Within PBEsol on HSE06 geometries, Ag on Si's site in 3C-SiC (space group F-43m) (3C polytype, charge -2, spin 1/2, about C3v symmetry, nucleus: C with 4 Si at 1.87 to 1.91 Å, 2.9 Å from the atom with the most spin, mean of 3 alike) (remark: a mean over unlike nuclei or directions) is found to have an isotropic ¹³C hyperfine coupling a of 12.3 MHz, an axial ¹³C hyperfine coupling b (A∥ = a + 2b) of 3.55 MHz and a net spin on the atom (in its Voronoi cell) of 0.033 electrons.
Within DD-PBE0 on HSE06 geometries, a substitutional W impurity (WC) in cubic diamond (carbon) (charge +1, spin 1/2, about D2d symmetry, nucleus: C with 4 C at 1.52 to 1.55 Å, 3.94 Å from the atom with the most spin, mean of 8 alike) is found to have an isotropic ¹³C hyperfine coupling a of 2.20 MHz, an axial ¹³C hyperfine coupling b (A∥ = a + 2b) of 0.56 MHz and a net spin on the atom (in its Voronoi cell) of 0.003 electrons.